Compound, System, Functional, Remark, Result
gas-phase reaction SiMeCl3 + HF → SiMeFCl2 + HCl, -, transition-state theory on ωB97M-V//PBE0-D3(BJ), not checked against measurements; the barrier from the reactants' complex may be much higher, base-10 logarithm of the per-molecule reaction rate in s⁻¹ at 200 °C and p(co-reactant) = 100 Pa -9.8; base-10 logarithm of the per-molecule reaction rate in s⁻¹ at 300 °C and p(co-reactant) = 100 Pa -7.6; base-10 logarithm of the per-molecule reaction rate in s⁻¹ at 400 °C and p(co-reactant) = 100 Pa -6.0
the gas-phase reaction Ta(NEt2)5 + H2S → Ta(NEt2)4(SH) + HNEt2, -, transition-state theory on PBE0-D3(BJ), not checked against measurements; the barrier from the reactants' complex may be much higher, base-10 logarithm of the per-molecule reaction rate in s⁻¹ at 200 °C and p(co-reactant) = 100 Pa -2.0; base-10 logarithm of the per-molecule reaction rate in s⁻¹ at 300 °C and p(co-reactant) = 100 Pa -1.4; base-10 logarithm of the per-molecule reaction rate in s⁻¹ at 400 °C and p(co-reactant) = 100 Pa -1.0
gas-phase reaction Sr(iPr-amd)2 + H2O → Sr(OH)(iPr-amd) + HiPr-amd, "iPr-amd: N,N'-diisopropylacetamidinato", transition-state theory on ωB97M-V//PBE0-D3(BJ), not checked against measurements; the saddle lies below the separated products; the reactants first form a complex; the barrier from the reactants' complex may be much higher, base-10 logarithm of the per-molecule reaction rate in s⁻¹ at 200 °C and p(co-reactant) = 100 Pa 5.8; base-10 logarithm of the per-molecule reaction rate in s⁻¹ at 300 °C and p(co-reactant) = 100 Pa 6.5
gas-phase reaction Si2H6 + HF → SiH2(SiH3)F + H2, -, transition-state theory on ωB97M(2)//PBE0-D3(BJ), not checked against measurements; the barrier from the reactants' complex may be much higher, base-10 logarithm of the per-molecule reaction rate in s⁻¹ at 200 °C and p(co-reactant) = 100 Pa -11.2; base-10 logarithm of the per-molecule reaction rate in s⁻¹ at 300 °C and p(co-reactant) = 100 Pa -8.5; base-10 logarithm of the per-molecule reaction rate in s⁻¹ at 400 °C and p(co-reactant) = 100 Pa -6.7
the gas-phase reaction Y(OMe)3 + H2O → Y(OH)(OMe)2 + MeOH, -, transition-state theory on r²SCAN-D4//PBE0-D3(BJ), not checked against measurements; the saddle lies below the separated products; the reactants first form a complex; the barrier from the reactants' complex may be much higher, base-10 logarithm of the per-molecule reaction rate in s⁻¹ at 200 °C and p(co-reactant) = 100 Pa 6.6; base-10 logarithm of the per-molecule reaction rate in s⁻¹ at 300 °C and p(co-reactant) = 100 Pa 6.7; base-10 logarithm of the per-molecule reaction rate in s⁻¹ at 400 °C and p(co-reactant) = 100 Pa 6.8
the gas-phase reaction Ir(EtCp)(C2H4)2 + NH3 → Ir(NH2)(C2H4)2 + EtCpH, -, transition-state theory on ωB97M(2)//PBE0-D3(BJ), not checked against measurements; the saddle lies below the separated products; the barrier from the reactants' complex may be much higher, base-10 logarithm of the per-molecule reaction rate in s⁻¹ at 200 °C and p(co-reactant) = 100 Pa -18.8; base-10 logarithm of the per-molecule reaction rate in s⁻¹ at 300 °C and p(co-reactant) = 100 Pa -14.4; base-10 logarithm of the per-molecule reaction rate in s⁻¹ at 400 °C and p(co-reactant) = 100 Pa -12.0
gas-phase reaction Y(NEt2)3 + NH3 → Y(NH2)(NEt2)2 + HNEt2, -, transition-state theory on ωB97M-V//PBE0-D3(BJ), not checked against measurements; the saddle lies below the separated products; the reactants first form a complex; the barrier from the reactants' complex may be much higher, base-10 logarithm of the per-molecule reaction rate in s⁻¹ at 400 °C and p(co-reactant) = 100 Pa 6.6
the gas-phase reaction WOF4 + H2 → W(O)HF3 + HF, -, transition-state theory on ωB97M(2)//PBE0-D3(BJ), not checked against measurements, base-10 logarithm of the per-molecule reaction rate in s⁻¹ at 200 °C and p(co-reactant) = 100 Pa -13.6; base-10 logarithm of the per-molecule reaction rate in s⁻¹ at 300 °C and p(co-reactant) = 100 Pa -10.5; base-10 logarithm of the per-molecule reaction rate in s⁻¹ at 400 °C and p(co-reactant) = 100 Pa -8.3
gas-phase reaction WCl6 + H2O → WCl5(OH) + HCl, -, transition-state theory on r²SCAN-D4//PBE0-D3(BJ), not checked against measurements; the barrier from the reactants' complex may be much higher, base-10 logarithm of the per-molecule reaction rate in s⁻¹ at 200 °C and p(co-reactant) = 100 Pa -5.5; base-10 logarithm of the per-molecule reaction rate in s⁻¹ at 300 °C and p(co-reactant) = 100 Pa -4.0; base-10 logarithm of the per-molecule reaction rate in s⁻¹ at 400 °C and p(co-reactant) = 100 Pa -2.8
the gas-phase reaction Sb(OEt)3 + HF → SbF(OEt)2 + EtOH, -, transition-state theory on ωB97M(2)//PBE0-D3(BJ), not checked against measurements; the reactants first form a complex; the barrier from the reactants' complex may be much higher, base-10 logarithm of the per-molecule reaction rate in s⁻¹ at 200 °C and p(co-reactant) = 100 Pa 3.1; base-10 logarithm of the per-molecule reaction rate in s⁻¹ at 300 °C and p(co-reactant) = 100 Pa 2.9; base-10 logarithm of the per-molecule reaction rate in s⁻¹ at 400 °C and p(co-reactant) = 100 Pa 2.8
the gas-phase reaction WBr6 + H2 → WHBr5 + HBr, -, transition-state theory on ωB97M-V, not checked against measurements, base-10 logarithm of the per-molecule reaction rate in s⁻¹ at 200 °C and p(co-reactant) = 100 Pa -5.3; base-10 logarithm of the per-molecule reaction rate in s⁻¹ at 300 °C and p(co-reactant) = 100 Pa -3.6; base-10 logarithm of the per-molecule reaction rate in s⁻¹ at 400 °C and p(co-reactant) = 100 Pa -2.4
gas-phase reaction Ta(NMe2)5 + HF → TaF(NMe2)4 + HNMe2, -, transition-state theory on r²SCAN-D4//PBE0-D3(BJ), not checked against measurements; the reactants first form a complex; the barrier from the reactants' complex may be much higher; at the collision or kT/h limit, base-10 logarithm of the per-molecule reaction rate in s⁻¹ at 200 °C and p(co-reactant) = 100 Pa 6.9; base-10 logarithm of the per-molecule reaction rate in s⁻¹ at 300 °C and p(co-reactant) = 100 Pa 6.9